With rev-vdW-DF2, we obtain for one Mg atom filling a single Al vacancy in the top atomic layer of the Al-terminated (100) facet of NiAl a vertical position of Mg above the clean surface's outermost atoms of 0.33 Å, a Mg off-centering distance of 0.33 Å, a nearest-neighbor Mg–Ni distance of 2.62 Å, a nearest-neighbor Mg–Al distance of 2.96 Å, a q_Bader(Mg) of 1.39 e and a maximal displacement magnitude among host atoms of 0.07 Å.